Computed values

BeAl3As3Te (R3m) | r²SCAN | ρ$_{calc}$: 4.02 g/cc | E$_{hull}$ (compound itself excluded from the hull): 14 meV per atom | cohesive energy of the solid: 3.75 eV per atom
trigonal BiScCl$_{6}$ (P$\bar{3}$1c, trigonal) | r²SCAN | ρ$_{calc}$: 3.16 g/cc | E$_{hull}$ (compound itself excluded from the hull): 2 meV per atom | cohesive energy of the solid: 3.56 eV per atom
orthorhombic ZrSn$_{2}$O$_{6}$ (Pmn2$_{1}$, orthorhombic) | r²SCAN | ρ$_{calc}$: 6.34 g/cc | E$_{hull}$ (compound itself excluded from the hull): 24 meV per atom | cohesive energy of the solid: 5.72 eV per atom
trigonal Ti$_{2}$MoSi$_{2}$N$_{6}$ (P$\bar{3}$m1, trigonal) | r²SCAN | ρ$_{calc}$: 4.81 g/cc | cohesive energy of the solid: 6.07 eV per atom | DOS(E$_{F}$): 0.197 per eV per atom
Cs4MgZn5Te8 (C2) | r²SCAN | ρ$_{calc}$: 4.93 g/cc | E$_{hull}$ (compound itself excluded from the hull): 0 meV per atom | cohesive energy of the solid: 2.59 eV per atom
Li2SrSiTe4 (Pnma) | r2SCAN+rVV10 | ρ$_{calc}$: 3.97 g/cc | E$_{hull}$ (compound itself excluded from the hull): 64 meV per atom | cohesive energy of the solid: 3.43 eV per atom
InNb6S8 (P-6) | r²SCAN | ρ$_{calc}$: 5.60 g/cc | E$_{hull}$ (compound itself excluded from the hull): 0 meV per atom | cohesive energy of the solid: 5.51 eV per atom | DOS(E$_{F}$): 0.20 per eV per atom
NiAs-type IrSb | PBEsol | ρ$_{calc}$: 13.51 g/cc | E$_{hull}$ (compound itself excluded from the hull): 110 meV per atom | DOS(E$_{F}$): 0.49 per eV per atom
tetragonal BeGa$_{2}$GeP$_{4}$ (I$\bar{4}$2m, tetragonal) | r2SCAN+rVV10 | ρ$_{calc}$: 3.83 g/cc | E$_{hull}$ (compound itself excluded from the hull): 12 meV per atom | cohesive energy of the solid: 3.94 eV per atom
trigonal KCaCu$_{2}$Sb$_{2}$ (P$\bar{3}$m1, trigonal) | r2SCAN+rVV10 | ρ$_{calc}$: 4.78 g/cc | E$_{hull}$ (compound itself excluded from the hull): 45 meV per atom | cohesive energy of the solid: 3.37 eV per atom | DOS(E$_{F}$): 0.21 per eV per atom
triclinic Sn$_{7}$Te$_{3}$S$_{10}$Cl$_{8}$ (P1, triclinic) | r2SCAN+rVV10 | ρ$_{calc}$: 3.77 g/cc | E$_{hull}$ (compound itself excluded from the hull): 32 meV per atom | cohesive energy of the solid: 3.28 eV per atom
LiNbIr8 (Cm) | r²SCAN | ρ$_{calc}$: 19.07 g/cc | E$_{hull}$ (compound itself excluded from the hull): 67 meV per atom | cohesive energy of the solid: 6.79 eV per atom | DOS(E$_{F}$): 0.71 per eV per atom
tetragonal niobium tetrafluoride (I4/mmm, tetragonal) | optB86b-vdW | ρ$_{calc}$: 4.11 g/cc | E$_{hull}$ (compound itself excluded from the hull): 62 meV per atom [measured: density = 4.01 g/cm³ (powder, directly observed density)]
VF2 (P42/mnm) | r2SCAN+U | ρ$_{calc}$: 3.94 g/cc | E$_{hull}$ (compound itself excluded from the hull): -142 meV per atom [measured: density = 3.96 g/cm³ (293 K)]
cubic HfTi$_{3}$N$_{4}$ (Pm$\bar{3}$m, cubic) | r²SCAN | ρ$_{calc}$: 7.76 g/cc | E$_{hull}$ (compound itself excluded from the hull): 37 meV per atom | cohesive energy of the solid: 6.85 eV per atom | DOS(E$_{F}$): 0.41 per eV per atom
cubic Ba$_{2}$GdSbO$_{6}$ (Fm$\bar{3}$m, cubic) | r²SCAN | ρ$_{calc}$: 7.04 g/cc | E$_{hull}$ (compound itself excluded from the hull): -99 meV per atom | cohesive energy of the solid: 5.67 eV per atom [measured: density = 7.054 g/cm³]
tetragonal Zn$_{4}$Ge$_{3}$Se$_{10}$ (I$\bar{4}$2d, tetragonal) | r2SCAN+rVV10 | ρ$_{calc}$: 5.17 g/cc | E$_{hull}$ (compound itself excluded from the hull): 20 meV per atom | cohesive energy of the solid: 3.23 eV per atom
orthorhombic Cu$_{2}$TiO$_{4}$ (Imma, orthorhombic) | r2SCAN+U | ρ$_{calc}$: 5.26 g/cc | E$_{hull}$ (compound itself excluded from the hull): 113 meV per atom
monoclinic LiCoSiO$_{4}$ (C2, monoclinic) | r2SCAN+U | ρ$_{calc}$: 3.14 g/cc | E$_{hull}$ (compound itself excluded from the hull): 127 meV per atom
orthorhombic silicon disulfide (Fdd2, orthorhombic) | r²SCAN | ρ$_{calc}$: 1.99 g/cc | E$_{hull}$ (compound itself excluded from the hull): 15 meV per atom | cohesive energy of the solid: 4.27 eV per atom [measured: SiS2 (Ibam): density = 2020 kg/m³ (298 K), cohesive energy = 4.21 eV per atom (heats of formation)]
tetragonal Co$_{2}$Ni$_{5}$Pd (P4/mmm, tetragonal) | r²SCAN | ρ$_{calc}$: 9.55 g/cc | E$_{hull}$ (compound itself excluded from the hull): 52 meV per atom | cohesive energy of the solid: 4.54 eV per atom | DOS(E$_{F}$): 0.85 per eV per atom
monoclinic Be$_{2}$Si$_{2}$As$_{3}$P (C2, monoclinic) | r²SCAN | ρ$_{calc}$: 3.73 g/cc | E$_{hull}$ (compound itself excluded from the hull): 4 meV per atom | cohesive energy of the solid: 3.94 eV per atom
orthorhombic GdFeNi$_{2}$Cu$_{2}$ (Cmmm, orthorhombic) | r²SCAN | ρ$_{calc}$: 8.89 g/cc | E$_{hull}$ (compound itself excluded from the hull): 60 meV per atom | cohesive energy of the solid: 4.45 eV per atom | DOS(E$_{F}$): 0.65 per eV per atom
tetragonal magnesium germanium nitride (I$\bar{4}$2d, tetragonal) | r2SCAN+rVV10 | ρ$_{calc}$: 4.45 g/cc | E$_{hull}$ (compound itself excluded from the hull): 26 meV per atom | cohesive energy of the solid: 4.63 eV per atom [measured: MgGeN2 (Pna21): density = 4.41 g/cm³ (X-ray density, X-ray powder diffraction)]
tetragonal SrZrSb (P4/nmm, tetragonal) | r²SCAN | ρ$_{calc}$: 5.63 g/cc | E$_{hull}$ (compound itself excluded from the hull): 88 meV per atom | cohesive energy of the solid: 4.20 eV per atom | DOS(E$_{F}$): 0.33 per eV per atom
hexagonal VTcSi (P$\bar{6}$2m, hexagonal) | r²SCAN | ρ$_{calc}$: 7.31 g/cc | E$_{hull}$ (compound itself excluded from the hull): 67 meV per atom | cohesive energy of the solid: 5.76 eV per atom | DOS(E$_{F}$): 0.44 per eV per atom
monoclinic CuTeBrCl$_{4}$ (C2, monoclinic) | r2SCAN+U+rVV10 | ρ$_{calc}$: 3.79 g/cc | E$_{hull}$ (compound itself excluded from the hull): 43 meV per atom
NaGaSb4 (F222) | r2SCAN+rVV10 | ρ$_{calc}$: 5.05 g/cc | E$_{hull}$ (compound itself excluded from the hull): 61 meV per atom | cohesive energy of the solid: 2.71 eV per atom
K3Mo2O7Br (P63/mmc) | r2SCAN+rVV10 | ρ$_{calc}$: 3.29 g/cc | E$_{hull}$ (compound itself excluded from the hull): 98 meV per atom | cohesive energy of the solid: 4.91 eV per atom
tetragonal La$_{2}$NiO$_{4}$ (P4$_{2}$/ncm, tetragonal) | r2SCAN+U | ρ$_{calc}$: 6.95 g/cc [measured: La2NiO4 (Fmmm): density = 7.02 g/cm³ (powder, 298 K, from literature cell parameters, X-ray density)]
orthorhombic LiIn$_{4}$P$_{3}$TeS (Imm2, orthorhombic) | r2SCAN+rVV10 | ρ$_{calc}$: 4.57 g/cc | E$_{hull}$ (compound itself excluded from the hull): 17 meV per atom | cohesive energy of the solid: 3.41 eV per atom
trigonal LaSiI (P$\bar{3}$m1, trigonal) | r²SCAN | ρ$_{calc}$: 5.13 g/cc | E$_{hull}$ (compound itself excluded from the hull): -25 meV per atom | cohesive energy of the solid: 4.56 eV per atom | DOS(E$_{F}$): 0.30 per eV per atom